Simulation summary

Compound  Symmetry  Functional  Bulk modulus [GPa]
Zn2PI  I-42d, no. 122  r2SCAN  44
CrFePt2  I4/mmm, no. 139  r2SCAN  195